PBEsol gives Ca6Al2O (space group #12) a density of states N(E) averaged over approximately EF ± 0.4 eV of 0.749 states/eV per atom.